## a-InGaZnO₄ model prepared by cooling at 3 K/ps, O atom (bonded to 1 In, 2 Ga and 1 Zn; 2.79 Å from the defect) at interstitial H (charge +1; as a hydroxyl; nearest metals Ga at 2.5 Å, Zn at 2.7 Å, Zn at 2.7 Å, In at 2.8 Å and Zn at 2.8 Å)
r2SCAN results
remark: such values missed their lab check; a learned potential made the glass
quadrupole coupling C_Q of ¹⁷O: -1.75 MHz
field-gradient asymmetry η: 0.65